First-principles data

| Formula | Space group | System | Functional | Remark | Result |
|---|---|---|---|---|---|
| the reactant complex of the gas-phase reaction WF6 + Si(NH2)(OSiH3)3 → W(NHSi(OSiH3)3)F5 + HF | - | singlet; second reactant: a molecular model of an amino group on oxide; surface modeled: silicon oxynitride | PW6B95-D3(BJ)//ωB97X-D3(BJ) | not checked against measurements | enthalpy change from the free reactants at 298 K -43.6 kJ mol⁻¹ |
| nickel monosilicide | No. 62 | unsupported 1.84-nm-thick nanosheet with (010) faces, made, thickness: 11 atomic layers, top-side adsorbate: ordered O at 3.5 atoms/nm², temperature: 300 K, transport direction: [001] | PBEsol on rescaled r2SCAN geometries | not checked against measurements | Sharvin conductance per unit width 8.09 G₀/nm; Sharvin conductance per unit cross section G_Sh/A 0.342 ×10¹⁵ S/m²; bulk-normalized ballistic conductance per area 0.670; fraction of bulk conductivity at the same constant scattering time 0.375; ballistic conductance normalized to the clean-film value in the same crystallographic direction 0.741 |